Computed values

## trigonal CaClI (space group P3m1)
hybrid DFT (HSE06) results
theoretical Eg (direct): 5.174 eV

## rhombohedral LiSr2O6I (space group R-3)
DFT-PBEsol results
εs: 15.8

## half-Heusler TaIrSn
AM05 results
direction-averaged hole mass mh (harmonic mean): 0.704 m0

## tetragonal magnesium selenide (MgSe) (space group P4_2/mnm), -0.8% (100) biaxial strain
DFT-PBEsol results
theoretical Eg (direct): 2.549 eV
lab value: unstrained MgSe (zinc blende, F-43m): band gap 4.05 eV (300 K)

## lonsdaleite silicon
DFT (r2SCAN) results
isotropic shear modulus μ (Hill approximation): 68.49 GPa
Hill Young's modulus EH: 166.5 GPa
stiffness matrix element C11: 200.4 GPa
stiffness matrix element C12: 53.15 GPa
stiffness matrix element C13: 35.42 GPa
stiffness matrix element C33: 228.6 GPa
lab value: Si (Fd-3m): shear modulus 66.5 GPa, Young's modulus 165 GPa (single crystal, whisker)

## orthorhombic potassium rubidium silver oxide KRbAg2O4 (space group Amm2)
DFT (r2SCAN) results
effective mass of electrons: 1.29 m0

## CdGaAlSSe3 (space group P1), +2% biaxial strain in the (001) plane, other dimensions held
HSE12 results
remark: without LO-TO splitting
highest phonon wavenumber at q = 0 (without LO–TO splitting): 408 cm⁻¹

## trigonal SbNO (space group P3_2)
DFT-PBEsol results
theoretical bandgap: 0.91 eV

## TiIrCu (space group Cmcm)
PET-OMAD-S (machine-learned potential) results
formation energy: -0.48 eV atom⁻¹

## RuW3O8 (space group Immm)
r²SCAN+D3(BJ) results
remark: doubtful: the cell and its end members may not have kept one structure
alloy formation enthalpy from the P42/mnm parent compounds RuO2 and WO2: -79.99 meV/atom

## AgCu2Al (space group Pmm2)
optB88-vdW results
average DOS within approximately ±0.2 eV of the Fermi level: 0.268 states/eV per atom
mean magnitude of the group velocity on the Fermi surface: 10.91 10⁵ m/s

## chalcopyrite AgGaS2 (space group I-42d), +1.5% uniaxial strain along [001], other dimensions held
DFT (r2SCAN) results
average nearest-neighbor distance: 2.364 angstrom
shortest Ag–neighbor distance in the first coordination shell: 2.568 angstrom
longest Ag–neighbour distance in the first coordination sphere: 2.568 angstrom

## LiHgBr3 (space group C2/m)
r²SCAN+D3(BJ) results
formation energy: -1.15 eV atom⁻¹

## cubic intermetallic ZrAuZn2 (space group Fm-3m)
hybrid DFT (HSE06) results
stiffness matrix element C44: 54.03 GPa
Poisson's ratio (Hill): 0.349
polycrystalline longitudinal elastic wave velocity vl: 4.136 km s⁻¹
S-wave velocity of the polycrystalline material: 1.994 km s⁻¹
Debye temperature (elastic): 261.3 K

## monoclinic NaICl2 (space group C2/c)
DFT-PBEsol results
average ε∞: 3.610
orientationally averaged refractive index in the long-wavelength limit: 1.900

## rhombohedral aluminum carbide, -2.4% strain applied along the [11-20] axis
PBEsol+D3 results
theoretical Eg (direct): 1.729 eV

## rhombohedral tetraarsenic triselenide (As4Se3) (space group R-3m), at p = 4.5 GPa
MACE-MPA-0+D3(BJ) (machine-learned potential) results
lowest zone-centre optic mode frequency (negative when imaginary): 62.27 cm⁻¹

## tetragonal scandium aluminum nitride ScAlN2 (space group P4/nmm)
DFT (LDA) results
remark: doubtful: the gap is so narrow that the bands may be crossed or inverted
theoretical bandgap: 0.07 eV

## rhombohedral Na2SnGeBr6 (space group R3)
DFT (r2SCAN) results
remark: doubtful: the cell's symmetry or starting geometry may have kept it from a lower structure
formation energy: -1.23 eV atom⁻¹

## tetragonal cadmium mercury sulfide CdHgS2 (space group P-4m2), at p = 4 GPa
Stillinger-Weber (force field) results
remark: without LO-TO splitting
highest phonon wavenumber at q = 0 (without LO–TO splitting): 395 cm⁻¹

## rhombohedral beryllium cadmium zinc sulfide BeCd2ZnS4 (space group R3m), +2.4% strain applied along the [11-20] axis
DFT (r2SCAN) results
remark: without LO-TO splitting
highest phonon wavenumber at q = 0 (without LO–TO splitting): 609 cm⁻¹

## cubic intermetallic PdAg7 (space group Fm-3m), at the lattice parameters of PdZn7
optB86b-vdW results
average DOS within approximately ±0.2 eV of the Fermi level: 0.230 states/eV per atom

## Cd4SSe3 (space group Pmn21)
Stillinger-Weber (force field) results
remark: without LO-TO splitting
highest phonon wavenumber at q = 0 (without LO–TO splitting): 348 cm⁻¹

## monoclinic KRbSiF2Cl4 (space group Cm)
r²SCAN+D3(BJ) results
effective mass of electrons: 0.62 m0